{"formula": "Mg4ScSe5(100)", "sg": "I4/mmm, No. 139", "case": "7.7 Å film", "xc": "hybrid DFT (HSE06)", "workfunction [eV]": 3.21}
{"formula": "Sc3PtZn3Si2", "sg": "P-62m", "case": "(10-10) surface, 22.5 Å film", "xc": "HSE12s", "workfunction [eV]": 3.34}
{"formula": "Fe3RhCo2(110)", "sg": "P4/mmm, No. 123", "case": "6.0 Å film", "xc": "HISS", "remark": "doubtful", "workfunction [eV]": 4.81}
{"formula": "HfZrBiSb", "sg": "P-3m1", "case": "(11-20) surface, 10.3 Å film", "xc": "BEEF-vdW", "workfunction [eV]": 4.15}
{"formula": "TiIrPt(11-20)", "sg": "P63/mmc, No. 194", "case": "8.7 Å film", "xc": "DFT-PBEsol", "workfunction [eV]": 4.97}
{"formula": "Ni4Cu3(100)", "sg": "I4/mmm, No. 139", "case": "3.7 Å film", "xc": "hybrid DFT (HSE06)", "workfunction [eV]": 4.16}
{"formula": "Hf4CuP(101)", "sg": "P4/mcc, No. 124", "case": "8.1 Å film", "xc": "optB86b-vdW", "workfunction [eV]": 3.83}
{"formula": "Ca6NiSb2(10-10)", "sg": "P-62m, No. 189", "case": "14.2 Å film", "xc": "hybrid DFT (HSE06)", "workfunction [eV]": 2.81}
{"formula": "Ta5Cr(100)", "sg": "Cmmm, No. 65", "case": "9.2 Å film", "xc": "DFT-PBEsol", "workfunction [eV]": 4.79}
{"formula": "Ba2Cd(110)", "sg": "I4/mmm, No. 139", "case": "8.9 Å film", "xc": "r2SCAN+SOC", "workfunction [eV]": 2.50}
{"formula": "RuCuAl3(110)", "sg": "I4mm, No. 107", "case": "6.6 Å film", "xc": "DFT (LDA)", "workfunction [eV]": 4.61}
{"formula": "PtPd5GeSi2(010)", "sg": "Amm2, No. 38", "case": "16.7 Å film", "xc": "hybrid DFT (HSE06)", "workfunction [eV]": 4.65}
{"formula": "BaMn2Bi2", "sg": "I4/mmm", "case": "(100) surface, 4.5 Å film", "xc": "DFT (r2SCAN)", "remark": "not the ground state", "workfunction [eV]": 3.79}
{"formula": "Nb4O5(001)", "sg": "P42/nmc, No. 137", "case": "7.2 Å film", "xc": "DFT-PBEsol", "workfunction [eV]": 4.09}
{"formula": "La3RhPt2In3(10-10)", "sg": "P-62m, No. 189", "case": "6.6 Å film", "xc": "r2SCAN+SOC", "workfunction [eV]": 2.72}
{"formula": "TaW2Mo2(10-11)", "sg": "R-3m, No. 166", "case": "11.2 Å film", "xc": "r2SCAN+SOC", "workfunction [eV]": 3.78}
{"formula": "Sr2NbO4(100)", "sg": "I4/mmm, No. 139", "case": "8.0 Å film", "xc": "HSEsol", "workfunction [eV]": 2.05}
{"formula": "manganese tetraboride(010)", "sg": "Pnnm, No. 58", "case": "13.3 Å film", "xc": "DFT (r2SCAN)", "remark": "doubtful", "workfunction [eV]": 5.74}
{"formula": "aluminum", "case": "(10-11)-oriented slab, about 11 Å thick, with Cu for the outermost Al", "xc": "DFT (r2SCAN)", "workfunction [eV]": 4.34}
{"formula": "YB2C(100)", "sg": "Pbam, No. 55", "case": "13.4 Å film", "xc": "DFT (LDA)", "workfunction [eV]": 3.32}
{"formula": "Nb2Co", "case": "(101)-oriented slab, about 10 Å thick, with Fe for the outermost Co", "xc": "hybrid DFT (HSE06)", "workfunction [eV]": 4.18}
{"formula": "Ca2Rh(101)", "sg": "I4/mcm, No. 140", "case": "11.5 Å film", "xc": "r2SCAN+SOC", "workfunction [eV]": 2.92}
{"formula": "AgAuCuSn(010)", "sg": "P21/m, No. 11", "case": "9.0 Å film", "xc": "DFT (r2SCAN)", "workfunction [eV]": 4.52}
{"formula": "In8Sn", "sg": "I4/mmm", "case": "(110) surface, 20.4 Å film", "xc": "MS-B86bl", "workfunction [eV]": 3.85}